CaNi4Al8 (C2/m, monoclinic), neutral Ca antisite on the Ni site (CaNi), 26-atom cell, from the pure elements / optB88-vdW (remark: doubtful: it includes the strain energy of another functional's geometry) / formation enthalpy: 4.52 eV
In4Al2P3As3 (Pmm2, orthorhombic), neutral As antisite on the In site (AsIn) (site 3 of 4), 24-atom cell, from the pure elements / LDA (remark: doubtful: it includes the strain energy of another functional's geometry) / formation enthalpy: 1.73 eV
Sc2HfIn3 (P4/mmm, tetragonal), neutral In vacancy (VIn) (next to 4 In and 8 Sc), 24-atom cell, from the pure elements / r2SCAN+SOC (remark: doubtful: it includes the strain energy of another functional's geometry) / formation enthalpy: 2.32 eV
KBC4N4 (I41/a, tetragonal), neutral K vacancy (VK), 40-atom cell, from the pure elements / PET-OMat-S (machine-learned potential) / formation enthalpy: 4.07 eV
ordered Sn0.5Si0.5O2 (Cmmm, orthorhombic), neutral F in an interstitial position (F_i), 24-atom cell, from the pure elements / r2SCAN+D3(BJ) / formation enthalpy: 1.15 eV
Ca3CoIn3Sn2 (P-62m, hexagonal), neutral Sn antisite on the Ca site (SnCa), 27-atom cell, from the pure elements / r2SCAN+rVV10 (remark: doubtful: it includes the strain energy of another functional's geometry) / formation enthalpy: 1.19 eV
In2Al5As7 (Cm, monoclinic), neutral In antisite on the As site (InAs) (site 7 of 7), 42-atom cell, from the pure elements / r2SCAN+D4 / formation enthalpy: 3.59 eV
KHfO3 (C2/m, monoclinic), neutral K vacancy (VK), 40-atom cell, from the pure elements / MACE-MPA-0 (machine-learned potential) / formation enthalpy: 2.16 eV
magnesium molybdate (Cmcm, orthorhombic), neutral Mo vacancy (VMo), 36-atom cell, from the pure elements / r²SCAN / formation enthalpy: 12.31 eV
TaW3Se5Te3 (Pm), neutral Te vacancy (next to 3 W), 24-atom cell, from the pure elements / r2SCAN+rVV10 / formation enthalpy: 3.05 eV
Co5Se8 (I-4m2, tetragonal), neutral Se self-interstitial (Se_i), 26-atom cell, Co-rich / HSE06 (remark: doubtful: it includes the strain energy of another functional's geometry) / formation enthalpy: 1.83 eV
ZrFeCo4 (F-43m, cubic), neutral Fe vacancy (VFe), 24-atom cell, from the pure elements / vdW-DF-cx (remark: doubtful: it includes the strain energy of another functional's geometry) / formation enthalpy: 2.13 eV
Mg2YPd3 (P4/mmm, tetragonal), neutral Y vacancy (VY), 24-atom cell, from the pure elements / HSE06 (remark: doubtful: it includes the strain energy of another functional's geometry) / formation enthalpy: 2.68 eV
CsK2ScP2O8 (P-3m1, trigonal), neutral Cs antisite on the K site (CsK), 28-atom cell, from the pure elements / HSE06 (remark: doubtful: it includes the strain energy of another functional's geometry) / formation enthalpy: 0.72 eV
La2PdCu3Al4 (P-4m2, tetragonal), neutral La antisite on the Cu site (LaCu) (4-fold site), 40-atom cell, from the pure elements / r²SCAN / formation enthalpy: 1.31 eV
Zn7S6Te (R3m, rhombohedral), neutral Te antisite on the Zn site (TeZn) (site 7 of 7), 42-atom cell, from the pure elements / BEEF-vdW (remark: doubtful: it includes the strain energy of another functional's geometry) / formation enthalpy: 3.16 eV